Computed values

Q: What does r²SCAN ΔSCF give for Lu on Hf's site next to interstitial Cu in monoclinic HfO2 (space group P21/c) (charge 0, atom: Cu with 4 O at 1.89 to 2.38 Å, 3 Hf at 2.60 to 2.83 Å and 1 Lu at 2.70 Å, part of the defect) (remark: such values missed their lab check, which had only other elements)?
A: The core-level Cu 2p binding-energy shift (relative to Cu on Hf's site at charge -3) is 3.00 eV, the initial-state part of the Cu 2p shift (relative to Cu on Hf's site at charge -3) is 3.33 eV and the final-state (screening) part of the Cu 2p shift (relative to Cu on Hf's site at charge -3) is -0.33 eV.